First-principles data

an N dangling bond (backed by two Si) near the interface of Si3N4 on the polar faces of Al0.25Ga0.75N, 3.3 Å into the amorphous Si3N4 from interface 2, the N face, (000-1), of Al0.25Ga0.75N against Si3N4, total charge +1, reaction: N-H + H on an anion → bare N + H2 by HSE06 (remark: one path at one site in one model; the bonds that change differ from those named; an end point may not be fully relaxed; more than one step, with one saddle converged; a lower spin state wasn't relaxed; not checked against measurements) => energy of the transition state relative to the neutral dangling bond alone, H2 in the gas and a hole at the valence edge of Al0.25Ga0.75N -1.28 eV